1. α-cristobalite SiO2(101) with 4.9 single silanols per nm², C atom (in C7H5O2Ru; bonded to O and Ru; one of 2 alike) of the adsorbed product of the step O-H* + RuCpEt(CO)2 → O-Ru(C5H5)(CO)2* + C2H6, coverage 0.61 per nm²: HSE06 ΔSCF on r²SCAN+rVV10 geometries (remark: not checked against measurements; the product may have lower forms) core-level C 1s binding-energy shift (relative to C bonded to O and Ru in gaseous RuCpEt(CO)2) 0.90 eV
2. bare Si(100) in the p(2×2) buckled-dimer reconstruction, C atom (in C3H8N; bonded to 2 H, N and C) of the adsorbed product of the step Hf(NEtMe)4 → Hf(NEtMe)3* + NEtMe*, adsorbed at a surface density of 0.85 × 10¹⁴ per cm²: HSE06 ΔSCF on r²SCAN+rVV10 geometries (remark: not checked against measurements; the product may have lower forms) XPS chemical shift of C 1s vs. C bonded to 2 H, N and C in Hf(NEtMe)4(g) -0.46 eV
3. clean Al(111), C atom (bonded to 3 H and Al; one of 2 alike) of intact adsorbed AlMe2Cl, adsorbed at a surface density of 0.91 × 10¹⁴ per cm²: PBEsol ΔSCF on r²SCAN+rVV10 geometries (remark: not checked against measurements) ΔE_B(C 1s) relative to C bound to 3 H and Al in gaseous Me2AlCl, after adding the work function Φ of the adsorbate-free surface -2.49 eV
4. hydroxylated monoclinic HfO2(-111), with 2.3 terminal OH and 2.3 bridging OH per nm², C atom (in C6H16HfN2; bonded to 3 H and N; C-N 1.47 Å) of the adsorbed product of the step O-H* + O-Hf(NEtMe)3* → (O)2Hf(NEtMe)2* + HNEtMe (earlier: Hf(NEtMe)4 binds at O-H and loses NEtMe as HNEtMe), coverage 0.76 per nm²: HSE06 ΔSCF on r²SCAN+rVV10 geometries (remark: not checked against measurements; the product may have lower forms) carbon 1s core-level shift (CLS) from the C site with 3 H and one N as nearest neighbours in an isolated Hf(NEtMe)4 molecule -0.94 eV
5. clean α-Al2O3(0001), C atom (in C6H16NSi; bonded to H, 2 C and N; one of 2 alike) of reacted SiH3(NiPr2) (split into C6H16NSi (on Al and O) and H (on Al)), adsorbed at a surface density of 0.73 × 10¹⁴ per cm²: HSE06 ΔSCF on r²SCAN+rVV10 geometries (remark: not checked against measurements; other products may be lower) core-level C 1s binding-energy shift (relative to C bonded to H, N and 2 C in gaseous SiH3(NiPr2)) -0.04 eV
6. Si3N4(0001) (β phase, NH2: 6.0 nm⁻², NH: 6.0 nm⁻²), C atom (bonded to O and 2 C, and to N of the surface) of intact adsorbed hexafluoroacetylacetone (enol), adsorbed at a surface density of 0.67 × 10¹⁴ per cm²: HSE06 ΔSCF on r²SCAN+rVV10 geometries (remark: not checked against measurements; at best metastable, as a reacted form is lower) C 1s core-level shift (CLS) with respect to the C atom of the free Hhfac molecule that is bonded to O and 2 C and lies 1.31, 1.36 and 1.52 Å from its heavy neighbours -2.29 eV
7. clean Cu(111), C atom (bonded to 2 H and 2 C) of intact adsorbed EtCOOH, adsorbed at a surface density of 1.14 × 10¹⁴ per cm²: RPBE ΔSCF on r²SCAN+rVV10 geometries (remark: not checked against measurements; the hole is probably overscreened in this small cell; a charge-transfer final state, so the main line may lie higher) core-level C 1s binding-energy shift (relative to C bonded to 2 H and 2 C in gaseous EtCOOH, after adding the adsorbate-free surface's work function) -0.53 eV
8. nitrided SiO2/4H-SiC (polar faces), C atom (bonded to 1 O at 1.43 Å and 3 Si at 1.88 to 1.95 Å; bonded to the added O; 0.7 Å into the 4H-SiC from the interface at the C face (000-1) of 4H-SiC) at interstitial O (charge -2; 0.6 Å into the amorphous SiO2 from the interface at the C face (000-1) of 4H-SiC) in a stack: r²SCAN ΔSCF on HSE06 geometries (remark: atoms' shifts narrowly missed their lab check; one small model of the interface; a lower structure may be missing) C 1s binding energy minus its average over interior sites of the 4H-SiC without the defect 0.56 eV
9. bare Ir(111), C atom (bonded to 3 H and Si; one of 3 alike) of intact adsorbed SiMe3(OMe), coverage 0.98 per nm²: r²SCAN ΔSCF on r²SCAN+rVV10 geometries (remark: not checked against measurements) core-level C 1s binding-energy shift (relative to C bonded to 3 H and Si in gaseous SiMe3(OMe), after adding the adsorbate-free surface's work function) -0.76 eV, initial-state part of the C 1s shift (relative to C bonded to 3 H and Si in gaseous SiMe3(OMe), after adding the adsorbate-free surface's work function) 1.28 eV, final-state (screening) part of the C 1s shift (relative to C bonded to 3 H and Si in gaseous SiMe3(OMe), after adding the adsorbate-free surface's work function) -2.04 eV
10. clean NiAl(110) slab, C atom (bonded to 2 H, C and S) of intact adsorbed BuSH, adsorbed at a surface density of 1.08 × 10¹⁴ per cm²: PBEsol ΔSCF on r²SCAN+rVV10 geometries (remark: not checked against measurements) core-level C 1s binding-energy shift (relative to C bonded to 2 H, C and S in gaseous BuSH, after adding the adsorbate-free surface's work function) -1.28 eV
11. Ru(0001) with 1 ML of H in fcc sites, C atom (in C6H16N, which has no bond to the surface; bonded to 2 H, N and C; one of 3 alike) of reacted NEt3 (turned into C6H16N (with H from the slab, with no bond to the surface)), adsorbed at a surface density of 0.99 × 10¹⁴ per cm²: PBEsol ΔSCF on r²SCAN+rVV10 geometries (remark: not checked against measurements; other products may be lower; the hole is probably overscreened in this small cell; a charge-transfer final state, so the main line may lie higher) core-level C 1s binding-energy shift (relative to C bonded to 2 H, N and C in gaseous NEt3, after adding the adsorbate-free surface's work function) 1.55 eV
12. bare C54-TiSi2(001), C atom (bonded to 2 O and C, and to Si of the surface) of intact adsorbed EtCOOH, coverage 0.64 per nm²: PBEsol ΔSCF on r²SCAN+rVV10 geometries (remark: not checked against measurements; the thin slab distorts; the surface is metastable, as it has a lower form; a bond of the surface opens) C 1s core-level shift vs. C bonded to 2 O and C in gaseous propanoic acid (adsorbate-free surface work function added) -3.76 eV
13. bare NiSi(010), in the setting Pnma, whose b is the shortest axis, C atom (bonded to 3 H and Al) of intact adsorbed AlMe3, coverage 0.89 per nm²: r²SCAN ΔSCF on r²SCAN+rVV10 geometries (remark: not checked against measurements; the thin slab distorts; the surface is metastable, as it has a lower form; at best metastable, as a reacted form is lower) ΔBE(C 1s) vs. C bonded to 3 H and Al in AlMe3(g) (adsorbate-free surface work function added) -1.35 eV, initial-state part of the C 1s shift (relative to C bonded to 3 H and Al in gaseous AlMe3, after adding the adsorbate-free surface's work function) 0.50 eV, final-state (screening) part of the C 1s shift (relative to C bonded to 3 H and Al in gaseous AlMe3, after adding the adsorbate-free surface's work function) -1.85 eV
14. clean Mo(110), C atom (bonded to H and 2 C, and to Mo of the surface; C-C 1.43 to 1.45 Å, C-surface Mo 2.20 Å; one of 2 alike) of intact adsorbed pyridine, adsorbed at a surface density of 0.89 × 10¹⁴ per cm²: r²SCAN ΔSCF on r²SCAN+rVV10 geometries (remark: not checked against measurements) core-level C 1s binding-energy shift (relative to C bonded to H and 2 C in gaseous pyridine, 1.39 and 1.39 Å from its heavy neighbours, after adding the adsorbate-free surface's work function) -2.09 eV, initial-state part of the C 1s shift (relative to C bonded to H and 2 C in gaseous pyridine, 1.39 and 1.39 Å from its heavy neighbours, after adding the adsorbate-free surface's work function) 0.90 eV, final-state (screening) part of the C 1s shift (relative to C bonded to H and 2 C in gaseous pyridine, 1.39 and 1.39 Å from its heavy neighbours, after adding the adsorbate-free surface's work function) -2.99 eV
15. 4H-silicon carbide, defect pair of H in an interstitial position and substitutional Mg on the Si site (H(i)–Mg(Si)), 4H polytype, charge -1, on the Si site with 4 C at 1.88 to 1.89 Å, atom: C with 3 Si at 1.80 to 1.83 Å and 1 Mg at 2.00 Å, 2.0 Å from the defect: HSE06 ΔSCF on r²SCAN geometries (remark: such values missed their lab check) C 1s core-level shift relative to the same site in the perfect crystal -1.61 eV, C 1s binding energy minus its site-averaged value in the defect-free lattice -1.63 eV
16. bare Co(0001), C atom (bonded to 3 H and S) of intact adsorbed MeSH, coverage 1.19 per nm²: RPBE ΔSCF on r²SCAN+rVV10 geometries (remark: not checked against measurements; at best metastable, as a reacted form is lower) core-level C 1s binding-energy shift (relative to C bonded to 3 H and S in gaseous MeSH, after adding the adsorbate-free surface's work function) -1.74 eV